Computed values

1. Cs2ZnTe2 (space group P42/mcm): PBEsol density 4.73 g/cm³, energy above competing phases 29 meV/atom
2. AcCs₂F₅ (space group Pnma): r²SCAN density 5.38 g/cm³, energy above competing phases 15 meV/atom, cohesive energy 4.88 eV/atom
3. Ti₉PdO₂₀ (space group I4̄): r²SCAN+U density 4.12 g/cm³, energy above competing phases 34 meV/atom
4. ThRu2Ge2 (space group I4/mmm): r²SCAN density 10.56 g/cm³, energy above competing phases -66 meV/atom, cohesive energy 6.00 eV/atom, states at Fermi level 0.45 per eV per atom
5. HfBiCs₅O₃ (space group Cmc2₁): r²SCAN+rVV10 density 4.88 g/cm³, energy above competing phases 125 meV/atom, cohesive energy 3.91 eV/atom
6. Ga₁₈EuB₅ON₂₃ (space group P1): r²SCAN density 5.87 g/cm³, energy above competing phases 235 meV/atom, cohesive energy 4.78 eV/atom
7. NiAgF₃ (space group Pnma): r²SCAN density 6.16 g/cm³, energy above competing phases -9 meV/atom, cohesive energy 3.85 eV/atom
8. GaCa₃ (space group Pm3̄m): r²SCAN density 2.58 g/cm³, energy above competing phases 174 meV/atom, cohesive energy 2.43 eV/atom, states at Fermi level 0.90 per eV per atom
9. La₂GeTe (space group R3̄m): r²SCAN density 6.01 g/cm³, energy above competing phases -19 meV/atom, cohesive energy 5.00 eV/atom, states at Fermi level 0.07 per eV per atom
10. Sc₅Te₄Se₄ (space group C2/m): r²SCAN+rVV10 density 5.02 g/cm³, energy above competing phases 48 meV/atom, cohesive energy 4.84 eV/atom, states at Fermi level 0.18 per eV per atom
11. Ir₃SrTe₆ (space group P3̄1m): r²SCAN density 7.82 g/cm³, energy above competing phases 109 meV/atom, cohesive energy 4.24 eV/atom, states at Fermi level 0.63 per eV per atom
12. CrAg₃F₆ (space group R3̄): r²SCAN density 5.90 g/cm³, cohesive energy 3.70 eV/atom